DFT results

Calculations on AsP3O4F4 (space group P1) with rVV10 (remark: without LO-TO splitting) yield a highest zone-center phonon frequency of 856 cm⁻¹.
With PET-OMat-S (machine-learned potential), we obtain for L10 MnPd (space group P4/mmm) (remark: not the ground state; without LO-TO splitting) a highest zone-center phonon frequency of 203 cm⁻¹.
With MACE-MPA-0 (machine-learned potential), we obtain for chromium copper telluride (CrCuTe4) (space group P2/m) (under biaxial strain of -3% in the (100) plane) (remark: without LO-TO splitting) a highest zone-center phonon frequency of 213 cm⁻¹.
With DFT-PBEsol, we obtain for intermetallic NiLi7 (space group Fm-3m) (remark: without LO-TO splitting) a highest zone-center phonon frequency of 456 cm⁻¹.
Calculations on Ga3PAs2 (space group I4/mmm) with DFT-PBEsol (remark: without LO-TO splitting) yield a highest zone-center phonon frequency of 240 cm⁻¹.
Calculations on Zn4SeTe3 (space group R3m) with DFT-r2SCAN (remark: without LO-TO splitting) yield a highest zone-center phonon frequency of 219 cm⁻¹.
Calculations on In5As4Sb (space group I-4m2) (+0.8% uniaxial strain parallel to [001]) with DFT-PBEsol (remark: without LO-TO splitting) yield a highest zone-center phonon frequency of 217 cm⁻¹.
With DFT-HSE06, we obtain for BeZnSe2 (space group R-3m) (remark: without LO-TO splitting) a highest zone-center phonon frequency of 369 cm⁻¹.
With DFT-PBEsol, we obtain for gallium aluminum antimonide (Ga4AlSb5) (space group Imm2) (shear strain of +2.25% between the [001] and [010] directions) (remark: without LO-TO splitting) a highest zone-center phonon frequency of 314 cm⁻¹.
Calculations on Ag2Au (space group I4/mmm) with DFT (LDA) (remark: without LO-TO splitting) yield a highest zone-center phonon frequency of 178 cm⁻¹.
Calculations on LiAuF4 (space group I4/mcm) with DFT-PBEsol (remark: without LO-TO splitting) yield a highest zone-center phonon frequency of 569 cm⁻¹.
Calculations on hafnium sulfide (HfS) (space group I41md) (under biaxial strain of -3% in the (001) plane) with AM05 (remark: without LO-TO splitting) yield a highest zone-center phonon frequency of 375 cm⁻¹.